Simulation summary

formula  space group  case  theory  remark  result
Zr6AuGa  Pm-3  neutral He interstitial, 32-atom cell  r²SCAN  -  largest displacement of a host atom 0.159 Å
monoclinic Ga8N3P3Sb2  No. 8  -  MACE-MPA-0 (machine-learned potential)  -  heat of formation -0.13 eV atom⁻¹
Cu4La3SbO4S2Se2  I4mm  -  vdW-DF-cx  doubtful: it includes the strain energy of another functional's geometry  heat of formation -1.80 eV atom⁻¹
trigonal Ru9Ir7  No. 156  -  PBEsol  -  C33 696.1 GPa; C44 130.4 GPa; Poisson's ratio (Voigt–Reuss–Hill average) 0.293
Y2PtGa2  C2/m  -  r2SCAN+D3(BJ)  -  mean atomic volume 21.0 Å^3/atom
tetragonal MgLa3Al2  No. 123  (110) facet, 10.6 Å thick layer  r2SCAN+SOC  -  DOS within ~0.2 eV of E_F 0.849 states/eV per atom
CaCO3-IIIb  -  (010) facet, 12.1 Å thick layer  PBEsol  -  calculated band gap 4.51 eV
tetragonal IrCuAl6  No. 123  substitutional manganese on the copper site (Mn_Cu), 1 out of 4  HSE06  -  DOS within ~0.4 eV of E_F 0.331 states/eV per atom; near-E_F spin polarization 3.51 %; largest atomic spin magnetic moment 3.980 Bohr magnetons
MnTe2S6  C2/m  sheet, 2 layers  HSE06  -  largest atomic spin magnetic moment 3.414 Bohr magnetons
tetragonal Hf3Cu  No. 123  -  r2SCAN+rVV10  -  heat of formation -0.08 eV atom⁻¹
tetragonal Y5InAl4  No. 123  -  LDA  -  calculated band gap 0.00 eV
monoclinic Ga2Al2AsSb3  No. 6  substitutional sulfur on the arsenic site (S_As) (next to 1 Al and 3 Ga), 1 out of 4  rev-vdW-DF2  doubtful: it includes the strain energy of another functional's geometry  energy of substitution -0.11 eV